{"formula": "ZrSi2 (zirconium disilicide)", "sg": "Cmcm", "case": "palladium interstitial", "xc": "r²SCAN", "Bader charge of Pd [e]": -1.75, "magnetic moment of Pd [μB]": 0, "relaxation volume [Å³]": 17.6, "shortest Pd-Si distance [Å]": 2.33, "shortest Pd-Zr distance [Å]": 2.96}
{"formula": "amorphous oxide with a metal composition of In:Ga:Zn = 3:1:1", "case": "O atom (bonded to 4 In at 2.13 to 2.23 Å), defect-free, melt-quenched sample 5", "xc": "LAK on r²SCAN geometries", "remark": "such values missed their lab check; a learned potential made the glass; the sign means little, as η is near 1", "quadrupole coupling C_Q of ¹⁷O [MHz]": -1.56}
{"formula": "Si (silicon)", "case": "platinum–sulfur complex (Pt_Si–S_Si), charge -2, atom: Si with 1 S at 2.10 Å, 2 Si at 2.34 to 2.35 Å and 1 Pt at 2.41 Å, 2.1 Å from the defect", "xc": "HSE06 ΔSCF on r²SCAN geometries", "remark": "such values missed their lab check; one k-point can split like atoms by about 0.3 eV; the frozen core may make Si's shifts 10 to 20% too large", "core-level Si 2p binding-energy shift (relative to the perfect crystal) [eV]": -0.39}
{"formula": "GaAs (gallium arsenide)", "case": "osmium on the gallium site, charge 0, spin 1/2, about C3v symmetry, nucleus: Os with 4 As at 2.38 to 2.40 Å, part of the defect and with the most spin", "xc": "PBEsol on HSE06 geometries", "remark": "sensitive to the k-mesh", "net spin on the atom (in its Voronoi cell) [electrons]": 0.402}
{"formula": "hydroxylated wurtzite ZnO(0001) (5.6 bridging OH/nm²)", "case": "surface Zn atom (bonded to 3 O, and to O of the adsorbate; 1.4 Å below the adsorbate-free surface's top heavy atom) beside the adsorbed product of the step OH* + MeOH → OMe* + H2O, surface concentration Γ = 0.92 nm⁻²", "xc": "r²SCAN on r²SCAN+rVV10 geometries", "remark": "the slab has an unscreened polarization field; the product may have lower forms", "Bader charge of Zn (ground state) [e]": 1.27, "Bader charge of Zn (with the core hole, counting its charge) [e]": 1.84}
{"formula": "Ti2CN", "sg": "I4_1/amd", "case": "tantalum diffusion by exchange with a vacancy, ordered compound, not a random alloy, X_Ti–V_Ti pair (X = migrating atom)", "xc": "RPBE on r²SCAN geometries", "remark": "the same calculation in r2SCAN missed its lab check; diffusion in real samples may be far faster", "activation energy of diffusion with equilibrium vacancies (against bulk Ti) [eV]": 9.62}
{"formula": "β-ZrF4(100) bearing one additional ZrF4 unit", "case": "reaction ZrI4* → ZrI4(g) at the added Zr atom (originally bonded to 6 F), 1.54 nm² surface cell", "xc": "HSE06-D3(BJ)//r²SCAN+rVV10", "remark": "not checked against measurements", "desorption energy of the etch product [eV]": 1.27}
{"formula": "α-alumina", "sg": "R-3c", "case": "scandium on the aluminum site, total magnetic moment 0 μB for q = 0 and 1 μB for q = -1", "xc": "HISS", "remark": "such values missed their lab check", "vertical photoionization energy (electron release from charge -1) [eV]": 2.50, "vertical emission energy if radiative (hole capture at charge -1) [eV]": 6.95, "vertical photoionization energy (hole release from charge 0) [eV]": 9.43}